DFT results

- trigonal Hf2ZrTi3N6 [#156], tantalum replacing hafnium (Ta_Hf) (site 2 of 2), 1-in-8 replacement: HISS (remark: doubtful: the average over energy may be far from the value at the Fermi level itself, and can even change the other way) DOS within ~0.4 eV of EF 0.228 states/eV per atom
- triclinic La2ZnO4 [#2], sulfur replacing oxygen (S_O) (site 4 of 4), 1-in-16 replacement: HSE theoretical largest gap near EF 4.339 eV, theoretical energy separation between the highest filled and lowest empty states 4.339 eV
- rhombohedral Sc4RhCu2Ga(10-10) [#166], 6.6 Å slab: BLYP DOS within ~0.2 eV of EF 0.697 states/eV per atom
- Ruddlesden-Popper Sr2TiO4 [#139], manganese replacing titanium (Mn_Ti), 1-in-5 replacement: PBEsol+DMFT largest screened d-shell local moment in the paramagnetic phase 2.948 μB, max. instantaneous d moment 3.155 μB
- cubic VAl12 [#204]: HSE DOS within ~0.4 eV of EF 0.417 states/eV per atom
- GaAl2BP4 [P3m1], (11-20) surface, 9.2 Å film: HSE ionization energy 5.58 eV
- tetragonal BaCaAu2 [#123]: MACE-MPA-0 (machine-learned potential) formation energy per atom -0.73 eV atom⁻¹
- tetragonal ZrTa3Nb4 [#123], neutral tantalum vacancy defect (Vac_Ta) (site 2 of 3), supercell size: 32 atoms: r²SCAN DOS within ~0.4 eV of EF 1.229 states/eV per atom
- trigonal SrCa2N2(11-20) [#164], 11.8 Å slab: PBEsol+D3 (remark: doubtful: it includes the strain energy of another functional's geometry) γ_surf 1.40 J m-2
- Sr2PdAl [R3m], (11-20) surface, 4.4 Å film: GGA-PBEsol γ_surf 0.65 J m-2
- tetragonal La2Zr2O5Te2 [#139], neutral oxygen vacancy defect (Vac_O) (4-fold site), 33-atom simulation cell, with respect to the elemental phases: GGA-PBEsol formation enthalpy 6.33 eV
- monoclinic Hg3Zn2Se2Te3(010) [#8], 4.3 Å slab: r²SCAN electron affinity 3.59 eV
- tetragonal Mg2YPd5 [#139], neutral palladium vacancy defect (Vac_Pd) (next to 4 Mg, 6 Pd and 2 Y), supercell size: 32 atoms: HSE DOS within ~0.4 eV of EF 0.282 states/eV per atom
- tetragonal YScCu(101) [#129], 11.1 Å slab: GAM WF 2.64 eV
- tetragonal HfTi2N3 [#129], neutral nitrogen vacancy defect (Vac_N) (next to 1 Hf and 5 Ti), 48-atom simulation cell, with respect to the elemental phases: GGA-PBEsol formation enthalpy 2.98 eV
- monoclinic InAl3As3Sb(010) [#8], 8.3 Å slab: r²SCAN+D3(BJ) electron affinity 4.03 eV
- monoclinic Mg3Pb4S3Se4 [#8], antimony replacing selenium (Sb_Se) (site 4 of 4), 1-in-12 replacement: AM05 (remark: doubtful: it includes the strain energy of another functional's geometry) substitutional energy 2.25 eV
- monoclinic La3Ag4Sn2Ge2 [#12], indium replacing tin (In_Sn), 1-in-6 replacement: r²SCAN substitutional energy 0.44 eV
- HfZrS2Te2, Ti substituting for Hf in a sheet, 1 in 6: HSEsol theoretical energy separation between the highest filled and lowest empty states 0.055 eV
- tetragonal Ba4SnS5 [#87]: r²SCAN atomic volume 31.5 A^3/atom
- monoclinic NbRh [#11]: HSE theoretical electronic band gap 0.00 eV [expt.: NbRh (phase not stated): band gap 0 eV (a metal, no gap)]
- orthorhombic ScPdIn2 [#63]: LDA DOS within ~0.2 eV of EF 0.450 states/eV per atom
- orthorhombic Cr3GaC [#63]: MACE-MPA-0 (machine-learned potential) lowest ω_opt(Γ) (< 0 if imaginary) 91.85 cm-1
- tetragonal MnFeB2 [#109]: MACE-MPA-0 (machine-learned potential) atomic volume 7.7 A^3/atom
- tetragonal CaCuAl(100) [#139], 8.6 Å slab: HSE (remark: doubtful: it includes the strain energy of another functional's geometry) γ_surf 0.97 J m-2
- Si3C [R3], neutral C vacancy (site 1 of 3), 48-atom cell: r²SCAN average nearest-neighbor outward relaxation at the defect site -0.084 Å, largest host-atom relaxation distance 0.800 Å
- cubic HfZr3Co4Ni4Zn4 [#215]: r²SCAN+rVV10 atomic volume 13.4 A^3/atom
- trigonal Zr3SSe5 [#157], free-standing 2D crystal, number of layers: 2: HSE06+D3 energy of cleavage 0.25 J m-2
- CaLaCuTe3 [P21/m], (001) surface, 9.6 Å film: vdW-DF theoretical Eg^dir 0.916 eV
- Ti3W4, (0001) slab, approx. thickness: 13 Å, orientation: {111} (parent cubic basis), substitution: Re for outermost W: optB86b-vdW DOS within ~0.2 eV of EF 1.101 states/eV per atom
- rhombohedral Ta5NbN3 [#146], neutral nitrogen vacancy defect (Vac_N), supercell size: 36 atoms: HSE12s DOS within ~0.4 eV of EF 0.376 states/eV per atom
- rhombohedral Ru5Rh [#155]: GGA-PBEsol DOS within ~0.2 eV of EF 0.876 states/eV per atom